[r2SCAN+rVV10] polar o-phase (Pca21) HfO2 (100) film with 6 layers of metal ions and vacuum on both sides, polarization along c, HCl adsorbed on both sides, 2 per side per 25 Å² surface cell (remark: not checked against measurements; the bare film is only metastable; sensitive to the arrangement of H): ionisation energy change ΔIE from the bare film (bulk band-edge reference, two-face average) = 0.77 eV